DFT results

crystal	system	functional	remark	size of the quadrupole coupling C_Q of ²H (mean over the 3 sites where its O is bonded to 1 In, 1 Ga and 1 Zn) [MHz]	absolute ²H quadrupole coupling constant C_Q, averaged over the 3 sites where the attached O is coordinated by 1 In and 1 Zn [MHz]	absolute ²H quadrupole coupling constant C_Q, averaged over the 4 sites where the attached O is coordinated by 1 In and 2 Zn [MHz]
InGaZnO4 (amorphous, quench rate = 3 K/ps)	hydroxyl's H at interstitial H (charge +1)	r²SCAN	such values missed their lab check, which had only other elements; a learned potential made the glass; some sites include a lasting rearrangement of the glass	0.236	0.242	0.220